Computed values

Compound  Space group  Theory  Exfoliation energy of the unrelaxed monolayer [meV/Å^2]  Bulk layer spacing d [Å]  d_min (interlayer, atom to atom) [Å]
AgSO3F  C2/m  r²SCAN+rVV10  26.9  4.54  2.93